Calculated properties

Task: estimate the r2SCAN+rVV10 result for Sr2MnInTe5 in Cmc2_1.
Answer: energy of formation -1.1 eV per atom

Task: estimate the r2SCAN+U result for MgCrO(PO4) in C2/c.
Answer: energy of formation -2.6 eV per atom

Task: estimate the r²SCAN result for Ba2Ir3PdSn4 in P-4m2.
Answer: energy of formation -0.5 eV per atom

Q: What does r²SCAN give for KC2O2N7 in P21/c?
A: The energy of formation is 0.0 eV per atom.

Q: What does r²SCAN give for Ni5ZnTe in P4/mmm?
A: The energy of formation is -0.1 eV per atom.

Q: What does r2SCAN+U give for AgCuNiF6 in P-31c?
A: The energy of formation is -1.8 eV per atom.

Q: What does r²SCAN give for TaV4Mn5 in P4/mmm?
A: The energy of formation is -0.2 eV per atom.

Q: What does r²SCAN give for Sr3Au4Al4 in Immm?
A: The energy of formation is -0.7 eV per atom.